| compound | space group | system | theory | remark | calculated VBM–CBM gap [eV] | measured |
|---|---|---|---|---|---|---|
| Sc$_4$NiIn$_3$ | P4/mmm, tetragonal | (100)-layered antiferromagnetic order | GGA-PBEsol | - | 0.0 | - |
| MgCdS$_2$ | P3m1, trigonal | - | DD-r2SCANH | - | 3.8 | - |
| anatase HfO2 | I41/amd | - | HSE06@PBE | - | 6.3 | HfO2 (phase not stated): band gap 5.68 eV |
| Nb$_5$B$_6$ | Cmmm, orthorhombic | - | OFR2 | - | 0.0 | - |
| Ti$_5$S$_4$Se$_6$ | C2/m, monoclinic | ordering with C2/m symmetry, 23% of pairs unlike | rev-vdW-DF2 | - | 0.0 | - |
| Na$_2$Li$_2$CaBi$_2$ | R$\bar{3}$m, rhombohedral | - | LDA (VWN) | - | 0.3 | - |
| neptunium(III) iodide | P6$_3$/m, hexagonal | - | HSE06 | not the ground state | 2.9 | - |
| K2O | P42/mnm | - | HSE06 | - | 1.9 | - |